Simulation summary

Co1 Ir1 Si2 Sr2 (#115) | SevenNet-0 (machine-learned potential) (remark: doubtful: it relaxed to a cell whose proportions differ from the given one's by over 8%) | minimum optical phonon frequency ω_min at the Γ point (imaginary modes negative): 77.87 cm-1
C₂₈H₃₀O₂S₂ (#2) | PET-MAD-S 1.6+D3(BJ) (machine-learned potential) | minimum optical phonon frequency ω_min at the Γ point (imaginary modes negative): 31.25 cm-1
Al2 C1 Ce2 Ru2 (#12) | PET-OMat-S (machine-learned potential) | minimum optical phonon frequency ω_min at the Γ point (imaginary modes negative): 86.50 cm-1
Al2 As2 In1 Sb1 (#8) | PBEsol | minimum optical phonon frequency ω_min at the Γ point (imaginary modes negative): 57.65 cm-1
Pb3 Se1 Te2 (#139) | PBEsol | minimum optical phonon frequency ω_min at the Γ point (imaginary modes negative): -29.27 cm-1
La3 O3 S1 (#148) | SevenNet-l3i5 (machine-learned potential) | minimum optical phonon frequency ω_min at the Γ point (imaginary modes negative): 83.62 cm-1
RuNi2Al3 (P-3m1) | HSE06 | minimum optical phonon frequency ω_min at the Γ point (imaginary modes negative): 152.3 cm-1
Rb2NbBr6 (C2/m) | MACE-MPA-0 (machine-learned potential) | minimum optical phonon frequency ω_min at the Γ point (imaginary modes negative): 13.74 cm-1
Fe1 Nb6 Pd1 (#200) | PET-OMat-S (machine-learned potential) | minimum optical phonon frequency ω_min at the Γ point (imaginary modes negative): 113.6 cm-1
Ce1 I2 O1 (#160) | rev-vdW-DF2 | minimum optical phonon frequency ω_min at the Γ point (imaginary modes negative): 62.40 cm-1
Al1 Au1 In5 N7 (#160) | PET-OMAD-S (machine-learned potential) | minimum optical phonon frequency ω_min at the Γ point (imaginary modes negative): -261.4 cm-1
Ag2 Cu2 Pt3 (#12) | EAM (force field) | minimum optical phonon frequency ω_min at the Γ point (imaginary modes negative): 68.09 cm-1
CdLi2SiTe4 (I-42m) | PBEsol | minimum optical phonon frequency ω_min at the Γ point (imaginary modes negative): 37.65 cm-1
As1 Li1 Rb5 Sb1 (#160) | PET-OMat-S (machine-learned potential) | minimum optical phonon frequency ω_min at the Γ point (imaginary modes negative): 33.15 cm-1
Lu1 Ni1 Si1 (#109) | HSE06 | minimum optical phonon frequency ω_min at the Γ point (imaginary modes negative): 79.25 cm-1
Au1 Cr3 (#65) | PBEsol (remark: not the ground state; doubtful) | minimum optical phonon frequency ω_min at the Γ point (imaginary modes negative): -52.95 cm-1
Be3 Mg1 S3 Se1 (#25) | PBEsol | minimum optical phonon frequency ω_min at the Γ point (imaginary modes negative): 98.39 cm-1
Au1 In1 Pd1 (#74) | PET-OMat-S (machine-learned potential) | minimum optical phonon frequency ω_min at the Γ point (imaginary modes negative): 27.51 cm-1
Ca1 Cu2 S3 Se1 Si1 (#8) | MACE-MPA-0 (machine-learned potential) | minimum optical phonon frequency ω_min at the Γ point (imaginary modes negative): 64.69 cm-1
4H-GeC (#186), -3% [0001] uniaxial strain | r²SCAN+D3(BJ)-ATM | minimum optical phonon frequency ω_min at the Γ point (imaginary modes negative): 122.6 cm-1 | mean electronic dielectric constant ε∞: 7.421 | directionally averaged long-wavelength refractive index: 2.724 | Δn (ne − no): -0.038
LaLu5IrSe2 (Amm2) | PET-MAD-S 1.6 (machine-learned potential) (remark: doubtful: it relaxed to a cell whose proportions differ from the given one's by over 8%) | minimum optical phonon frequency ω_min at the Γ point (imaginary modes negative): -56.37 cm-1
Ag1 Cu1 Ru6 (#12) | PBEsol | minimum optical phonon frequency ω_min at the Γ point (imaginary modes negative): 116.7 cm-1
Ir7 Ta1 (#225) | PET-MAD-S 1.6 (machine-learned potential) | minimum optical phonon frequency ω_min at the Γ point (imaginary modes negative): 89.35 cm-1
Nb1 P1 S2 Sr1 (#123) | SevenNet-l3i5 (machine-learned potential) | minimum optical phonon frequency ω_min at the Γ point (imaginary modes negative): 14.76 cm-1
Nb1 Sb1 Ti2 (#123) | PBEsol | minimum optical phonon frequency ω_min at the Γ point (imaginary modes negative): 141.7 cm-1
Ag2 Mg1 S2 Se1 Si1 Te1 (#9) | PET-OMat-S (machine-learned potential) | minimum optical phonon frequency ω_min at the Γ point (imaginary modes negative): 26.53 cm-1
Ag1 Al3 Cu3 (#107) | MACE-MPA-0 (machine-learned potential) | minimum optical phonon frequency ω_min at the Γ point (imaginary modes negative): 85.31 cm-1
HfPd2In (P4/mmm), -1.5% uniaxial strain along [100] | PBEsol | minimum optical phonon frequency ω_min at the Γ point (imaginary modes negative): 87.19 cm-1
Au5 In4 Ni1 (#12) | PET-OMat-S (machine-learned potential) | minimum optical phonon frequency ω_min at the Γ point (imaginary modes negative): 32.80 cm-1
Al7 Ca2 Cd1 Ir2 (#10) | PET-MAD-S 1.6 (machine-learned potential) | minimum optical phonon frequency ω_min at the Γ point (imaginary modes negative): 60.04 cm-1
Na2CuSnCl6 (R3) | PET-OMat-S (machine-learned potential) | minimum optical phonon frequency ω_min at the Γ point (imaginary modes negative): 66.76 cm-1
RuPdAs (F-43m) | PBEsol | minimum optical phonon frequency ω_min at the Γ point (imaginary modes negative): 212.6 cm-1